Formula, Space group, Functional, Remark, Result, experiment
ThOS(001) [P4/nmm]/AlAs(100) [F4̄3m], -, r2SCAN+rVV10, -, work of separation 1.24 J/m²; shortest distance across 2.46 Å; interface dipole -0.679 eV, -
NiGeTeO₆, P4₂nm, r2SCAN+U, -, shear modulus 113 GPa; Young's modulus 287 GPa, -
P4/nmm SrHBr(001) on R-3m Al4C3(0001), -, r2SCAN+rVV10, -, work of separation 0.271 J/m²; shortest distance across 3.19 Å; interface dipole -0.0930 eV, -
Ga(111) [Cmce] on top of NaAlF₄(010) [Cmcm], -, r2SCAN+rVV10 with HSE06 band edges, this method failed a lab check: a barrier's change between two metals on one substrate, electron barrier 3.58 eV; hole barrier 5.71 eV, -
FeSn₂(110) [I4/mcm]/LaZn(111) [Pm3̄m], -, r2SCAN+rVV10, -, work of separation 2.53 J/m²; shortest distance across 2.56 Å; contact potential 1.02 eV, -
PdCu₃(111) [Pm3̄m]/BeO(101̄0) [P6₃mc], -, r2SCAN+rVV10, -, shortest distance across 2.08 Å; interface dipole 0.778 eV, -
P-42m AgIn5Se8(001) on I-42m Cu2CdGeSe4(001), -, r2SCAN+rVV10 with HSE06 band edges, -, valence offset (film less substrate) -1.05 eV; conduction offset (film less substrate) -0.699 eV, -
C2/m CoGe(100) on P63/mmc GaSe(0001), -, r2SCAN+rVV10, this method failed a lab check: work of separation, work of separation 0.394 J/m², -
PdSb₂(100) [Pa3̄]/HfC(100) [Fm3̄m], -, r2SCAN+rVV10, -, work of separation 1.38 J/m²; shortest distance across 2.25 Å; contact potential 0.342 eV, -
film of PbS(100) [Fm3̄m] on PbTe(100) [Fm3̄m], -, r2SCAN+rVV10 with HSE06 band edges, -, valence offset (film less substrate) 0.245 eV; conduction offset (film less substrate) 0.303 eV, "the interface of PbS with PbTe: valence band offset = 0.32 eV (PbS's edge is the higher, film, superlattice, derived from fitted carrier densities, magnetic-field-dependent Hall effect)"
ZrSe₃(001) [P2₁/m]/RuTe₂(110) [Pa3̄], -, r2SCAN+rVV10, -, work of separation 0.344 J/m²; shortest distance across 2.97 Å; interface dipole 0.556 eV, -
Mn₃FeCo₄, P4/mmm, r2SCAN+rVV10, -, work of adhesion to Zn(0001) by r2SCAN+rVV10 3.29 J/m², -
"film of Sb₂Se₃(101) [Pnma] on Ge(110) [Fd3̄m], coincidence cell 3", -, r2SCAN+rVV10 with HSE06 band edges, -, valence offset (film less substrate) -0.974 eV; conduction offset (film less substrate) -0.304 eV, -
MoSe₂(0001) [P6₃/mmc]/La₂Pd₂O₅(100) [P4₂/m], -, r2SCAN+rVV10, -, work of separation 0.453 J/m²; shortest distance across 2.89 Å; interface dipole 0.323 eV, -
Mg₅Ta₃N₈, R3̄m, DFT (r2SCAN), -, shear modulus 157 GPa; Young's modulus 378 GPa, -
CaSe(100) [Fm3̄m]/MgS(100) [Fm3̄m], -, r2SCAN+rVV10, -, work of separation 0.344 J/m²; shortest distance across 3.12 Å; interface dipole -0.0180 eV, -